Simulation summary

Task: estimate the r2SCAN-D4/SMD//B3LYP-D4 result for the aqueous cleavage of the Si-Cl bond of Si(OSiH3)(OH)2-Cl (a cluster model of SiO2 with leftover Cl) by water (helped by HF) (3 further explicit waters, etchant at 1 mol/L, an alternative to the lowest path found, direct path with no adduct) (remark: this method missed its lab check).
Answer: ΔG‡(25 °C, largest rise from reactants or any earlier minimum) 50.3 kJ mol⁻¹

Task: estimate the B2GP-PLYP-D3(BJ)//ωB97X-D3(BJ) result for the gas-phase dissociative ionization e⁻ + AlCl2(OMe) → AlCl(OMe) + Cl⁺ + 2 e⁻ (remark: not checked against measurements).
Answer: 0 K thermochemical threshold energy 17.85 eV

Task: estimate the harmonic transition-state theory on RPBE//rev-vdW-DF2 result for the reaction Ru(C2H5)Cp(CO)2* + O* → Ru(C2H5)Cp(CO)* + CO2* on Ru(10-15) (remark: a lower path, on which other bonds change too, may exist; a much lower path may exist).
Answer: log10 k_fwd (s⁻¹ per site, unit coverages) at 200 °C -9.7, log10 k_fwd (s⁻¹ per site, unit coverages) at 300 °C -5.6, log10 k_fwd (s⁻¹ per site, unit coverages) at 400 °C -2.8 and 300 °C reverse rate constant per site at unit coverages, log10(k/s⁻¹) -12.2

Q: What does r2SCAN+rVV10 give for the reaction O-H* + Ru(acac)3 → O-Ru(acac)2* + Hacac (Ru(acac)3 = tris(acetylacetonato)ruthenium) at a full inhibitor layer of bis(dimethylamino)dimethylsilane (bound by SiMe2(NMe2)2 + H* → SiC4H12N* + C2H7N; 0.7 per nm²) on methylated amorphous SiO2 (a model of SiOCH), with 2.8 Si-CH3 and 1.4 OH per nm² (1.45 nm² cell) (remark: not checked against measurements; one patch of a glass that a learned potential made; the slab may have a lower form)?
A: The transition-state energy relative to the separated reactants is 1.46 eV, the reaction energy from the separated reactants to the adsorbed products is 1.00 eV and the overall reaction energy, separated reactants to separated products is 1.52 eV.

Q: What does DD-RSH-CAM give for the In_C defect in 4H-silicon carbide (P6_3mc, #186) (on the 2b site with 4 Si neighbours at a mean 1.88 Å)?
A: The nearest-neighbour In–Si distance, charge state +1 is 2.30 Å, the distance of the In atom from the lattice site, charge +1 is 0.06 Å, the nearest-neighbour In–Si distance, charge state 0 is 2.28 Å, the distance of the In atom from the lattice site, charge 0 is 0.05 Å, the nearest-neighbour In–Si distance, charge state -1 is 2.27 Å and the distance of the In atom from the lattice site, charge -1 is 0.01 Å.

Task: estimate the r2SCAN result for a free-standing wire, 0.8 nm across and running along [110], of rhodium aluminide (RhAl) (Pm-3m, #221) (16 atoms per repeat, as Al8Rh8, 300 K, current along the wire) (remark: not checked against measurements; very sensitive to the Fermi level).
Answer: ballistic electrical conductance for a chemical potential shift of -0.2 eV 5.61 G₀, ballistic electrical conductance for a chemical potential shift of -0.1 eV 3.66 G₀, ballistic electrical conductance for a chemical potential shift of +0.1 eV 5.91 G₀ and ballistic electrical conductance for a chemical potential shift of +0.2 eV 6.96 G₀

Q: What does r2SCAN give for C on O's site next to Cl on O's site in β-Ga2O3 (C2/m) (charge -1, on the O site with 4 Ga at 1.87 to 2.07 Å and the O site with 3 Ga at 1.84 to 1.94 Å, atom: C with 4 Ga at 1.88 to 1.95 Å, part of the defect)?
A: The ground-state q_Bader(C) is -1.51 e.

Q: What does rev-vdW-DF2 give for a single Ga-for-Co substitution 3.8 Å under the terminating Si plane of CoSi2(111) (remark: this method missed its lab check on pure metals; the thin clean slab is slightly more stable with its upper planes slid)?
A: The Ga-for-Co substitutional energy with μ(Ga) = E(GaH3, gas) − (3/2)E(H2, gas) and μ(Co) = E(FM bulk Co) per atom is 0.81 eV.

Task: estimate the harmonic transition-state theory on RPBE//rev-vdW-DF2 result for the dissociation of adsorbed NH2NH into adsorbed NH2N and H on the N/Ti-terminated TiN(100) surface.
Answer: log10(k_1/s⁻¹), forward step, T = 200 °C -3.3, log10(k_1/s⁻¹), forward step, T = 300 °C -0.6, log10(k_1/s⁻¹), forward step, T = 400 °C 1.3 and 300 °C reverse rate constant per site at unit coverages, log10(k/s⁻¹) 8.1

Task: estimate the rev-vdW-DF2 result for NH2 adsorbed on Mo(110)-(2×1)-O with 0.5 ML O in threefold hollows (coverage 0.89 per nm², intact).
Answer: shortest bond length between an N atom of the adsorbate and an Mo atom of the surface 2.17 Å

Task: estimate the one-shot HSE06 on r2SCAN+rVV10 orbitals and geometries result for a free-standing (001) film of 6 cation layers cut from tetragonal (P42/nmc) Hf0.5Zr0.5O2 (indexed on a 3.6 × 3.6 × 5.2 Å cell, Hf and Zr in alternate planes, with 1 NH3 taken up on each face per 26 Å² cell) (remark: not checked against measurements; the film left that phase as it relaxed, and what it became depends on the search).
Answer: surface excess energy per unit area relative to the parent crystal and gaseous NH3 at 0 K, averaged over both sides 0.400 J/m2, excess energy over the bulk monoclinic (P21/c) polymorph and free NH3 molecules at 0 K 232.2 meV per cation and mean NH3 uptake energy per molecule, relative to the adsorbate-free film (negative if downhill) -1.436 eV

Task: estimate the CCSD(T)//ωB97X-D3(BJ) result for the loss of Br⁻ from AlBrI2 on gas-phase electron attachment to leave neutral AlI2 (remark: not checked against measurements).
Answer: 0 K thermochemical threshold energy 0.86 eV

Task: estimate the rev-vdW-DF2//r2SCAN+rVV10 result for the reaction H* + H* → H2(g) (recombinative desorption) at two neighbouring top atoms (Ga-H and Ga-H) on H-covered GaN(0001), strained by −1.5% in its plane (H on three top atoms in four, 1.02 nm² cell) (remark: not checked against measurements).
Answer: ΔE_rxn (separated products) 2.23 eV, reaction energy with products still adsorbed 2.08 eV and desorption energy of the gaseous product 0.15 eV

Task: estimate the harmonic transition-state theory on optB88-vdW//rev-vdW-DF2 result for H loss from adsorbed Mo(NH2)Cl to give Mo(NH)Cl* and H* on β-Mo2N(001) with Mo/N termination (remark: the same calculation in rev-vdW-DF2 missed its lab check on barriers).
Answer: 300 °C reverse rate constant per site at unit coverages, log10(k/s⁻¹) 1.8

Task: estimate the r2SCAN+rVV10 result for isolated K atom on a suspended pristine 1H-WS2 monolayer (where it lands) (remark: the spin state depends on the k-mesh).
Answer: Hirshfeld magnetic moment of K 0.00 Bohr magnetons and total spin moment M_tot 1 Bohr magnetons

Q: What does PBE0-D3(BJ) give for the gas-phase reaction GaF3 + H2S → GaF2(SH) + HF?
A: The magnitude of the imaginary frequency at the transition state is 824 cm⁻¹, the S-H distance of the breaking bond at the TS is 1.582 Å, the Ga-F distance of the breaking bond at the TS is 1.909 Å, the d_TS(F-H), forming bond is 1.249 Å and the d_TS(Ga-S), forming bond is 2.333 Å.

Q: What does r2SCAN give for an In atom (bonded to 5 O; 2.67 Å from the defect) at interstitial H (charge -1; as a hydroxyl; nearest metals In at 2.6 Å, In at 2.7 Å, In at 2.7 Å, Zn at 2.8 Å and Ga at 2.9 Å) in non-crystalline In–Ga–Zn oxide with [In]:[Ga]:[Zn] = 5:1:6 (remark: not checked against measurements; a learned potential made the glass; metals trap two of the electrons, and in HSE06 such forms are almost never as stable as charge +1; includes a lasting rearrangement of the glass; without the cell's charged background, about 0.2 eV higher per unit of positive charge; with the core hole its sign may differ)?
A: The initial-state In 1s core-level shift (CLS) from the mean In binding energy in the defect-free film is 0.02 eV and the initial-state In 1s core-level binding energy shift relative to the same atom in the defect-free structure is 0.02 eV.

Q: What does PBE0-D3(BJ)//ωB97X-D3(BJ) give for gaseous ScI2(OH) (name: hydroxodiiodoscandium) (remark: not checked against measurements)?
A: The ionisation energy (vertical) is 9.11 eV, the AIE (cation rearranges) is 8.76 eV and the adiabatic electron affinity (EA_a) is 1.58 eV.

Task: estimate the ωB97M-V//ωB97X-D3(BJ) result for the gas-phase dissociation Nb(O)Me3⁺ → Nb(O)Me2 + CH3⁺ (remark: not checked against measurements).
Answer: 0 K dissociation energy 3.50 eV

Q: What does rev-vdW-DF2 give for the band of the scissor of GeH2 bonded to two Si (one mode per cell) at the reacting site before the step Cl* + H* → HCl(g) (with one atom from each of two neighbouring top atoms that aren't dimerised (SiH-Cl and GeH-H); each site atom also has an outer H) on H/Si(001)-(2×1) (fully covered apart from the reacting sites) (2.4 nm² cell) (remark: not checked against measurements)?
A: The IR intensity per cell with the field normal to the surface is 14 km/mol.

Task: estimate the r2SCAN with half a core hole result for an O atom (neighbours Ga at 1.84 Å (which has 4 O), Zn at 2.00 Å (4 O), Zn at 2.10 Å (5 O), Zn at 2.22 Å (5 O)) in amorphous InGaZnO4 (a-InGaZnO4) (defect-free, quenched sample 5, 1 eV broadening, energy scale calibrated to ZnO's measured peak) (remark: such values missed their lab check; a learned potential made the glass).
Answer: X-ray absorption onset E_onset at the O K edge (0.25 Mb criterion) 532.38 eV, E_centroid (O K-edge XAS, 528–548 eV) 538.84 eV, 1st peak energy in O K-XANES (of 4 peaks) 535.2 eV, O K-edge absorption peak energy (2nd of 4 peaks) 538.4 eV, energy of the 3rd of 4 peaks in the O K-edge XAS spectrum 541.7 eV and oxygen K-edge absorption peak energy (4th of 4 peaks) 545.7 eV

Q: What does BEEF-vdW on rescaled rev-vdW-DF2 geometries give for substitutional C at the Ti site 3.8 Å below the Si/Ti-terminated Ti5Si3(0001) surface (C relaxes off the site) (remark: the same calculation in rev-vdW-DF2 missed its lab check on pure metals)?
A: The substitutional incorporation energy (C supplied by gaseous CH4 minus 2 H2, displaced Ti going to crystalline Ti) is 5.24 eV.

Task: estimate the ωB97M-V//r2SCAN+rVV10 result for HfCp2Cl2 adsorbed on hydroxylated anatase TiO2(001), with 4.7 terminal OH per nm² (coverage 0.78 per nm², intact) (remark: not checked against measurements; the real surface's reconstruction is left out).
Answer: adsorption energy (negative if bound) -1.04 eV

Task: estimate the CCSD(T)//ωB97X-D3(BJ) result for the gas-phase ion-pair formation e⁻ + MoOCl(OMe) → MoO(OMe)⁺ + Cl⁻ + e⁻ (remark: not checked against measurements; some of this molecule's thresholds have a large triples correction).
Answer: 0 K thermochemical threshold energy 8.46 eV

Q: What does RPBE//rev-vdW-DF2 give for the reaction C2H2* + O* → CHC* + OH* on Rh(211)?
A: The barrier height from the separately adsorbed reactants is 1.30 eV.

Q: What does DD-r2SCAN give for the Sb_N defect in β-silicon nitride (on the N site with 3 Si neighbours at a mean 1.74 Å, net spin 0 μB at charge -2 and 1 μB at charge -3) (remark: it has rearranged away from the named sites; one charge is never the lowest (negative U); such values missed their lab check)?
A: The 0 K emission peak width (FWHM) for capture of a VBM hole by the -3 charge state is 0.47 eV.

Task: estimate the HSE06-D3(BJ)//r2SCAN+rVV10 with a ωB97M-V cluster correction result for the etch step (*Ge)2(*GeCl)SiCl + HCl(g) → (*Ge)(*GeCl)SiCl2 + *GeH (HCl breaking the Si-Ge back bond) on Cl/Si0.5Ge0.5(100)-(2×1) at a coverage of one Cl on each dimer atom (at the Si that starts bonded to Cl at 2.04, Ge at 2.38, Ge at 2.39 and Ge at 2.46 Å, whose 2.38 Å bond breaks, 1.22 nm² cell) (remark: not checked against measurements; one random arrangement of the alloy).
Answer: pre-reaction adsorption energy (negative = favorable) -0.16 eV and E_rxn (product minus isolated reactants) 0.28 eV

Task: estimate the B2GP-PLYP-D3(BJ)//ωB97X-D3(BJ) result for electron-impact ion-pair formation of B⁺ and Br⁻ from gas-phase BBr (remark: not checked against measurements).
Answer: 0 K thermochemical threshold energy 9.50 eV

Task: estimate the r2SCAN+rVV10 result for anatase TiO2 with 1 Al for Ti and 1 interstitial Li in 16 formula units (lowest arrangement found, stress-free) (remark: this method missed its lab check; the rutile cell can't hold a distortion that may lower it; these methods wrongly put other TiO2 phases below rutile).
Answer: energy relative to rutile -13.7 meV per formula unit

Task: estimate the HSE06 result for a vacancy of Zn next to interstitial H in wurtzite ZnO (P63mc) (charge +1, spin 1, about Cs symmetry, nucleus: Zn with 4 O at 1.94 to 2.01 Å, 2.01 Å from the atom with the most spin, mean of 2 alike, the lower in isotropic coupling's size of 2 such) (remark: the isotropic part lacks core polarization).
Answer: ⁶⁷Zn principal hyperfine coupling constant (smallest in magnitude) -8.18 MHz, ⁶⁷Zn HFC tensor eigenvalue of intermediate magnitude -8.96 MHz and ⁶⁷Zn HFC tensor eigenvalue of greatest magnitude -11.3 MHz

Task: estimate the r2SCAN+rVV10 result for 5-atom Co cluster on the Ag(111) surface (unreacted with the surface) (remark: this method missed its lab check).
Answer: energy of the heaped or upright form less the flat-lying form -0.04 eV

Task: estimate the r2SCAN+rVV10//rev-vdW-DF2 result for Ru(EtCp) adsorbed on Ru/Si-terminated CsCl-type RuSi(110) (remark: the same calculation in rev-vdW-DF2 missed its lab check).
Answer: ΔE_f (vs. Ru(s), CH4(g), H2(g)) 6.96 eV